DFT results

Formula  Space group  Method  Result  experimental value
Pt5LaP  P4/mmm  DFT (r2SCAN)  DOS within ~0.2 eV of E_F 0.360 states/eV per atom  -
Cs3BrI2  P-3m1  hybrid DFT (HSE06)  enthalpy of formation -1.82 eV per atom  -
TiPbLa2O6  R-3  DFT (PBEsol)  minimum optical phonon frequency ω_min at the Γ point (imaginary modes negative) 76.35 cm⁻¹; orientationally averaged electronic relative permittivity ε_r,∞ 6.372; n_avg (long-wavelength limit, mean over directions) 2.524; birefringence (n_e − n_o) -0.085  -
Cu2Sb (dicopper antimonide)  P63/mmc  DFT (PBEsol)  D_calc 8.445 g/cm^3; average nearest-neighbor distance 2.537 angstrom; lattice parameter a 3.977 angstrom; lattice parameter c 7.144 angstrom; mean bond length between the Cu site and its 7 nearest neighbours 2.573 angstrom  Cu2Sb (cuprostibite, P4/nmm): density = 8.42 g/cm³ (calculated from cell, natural mineral, X-ray)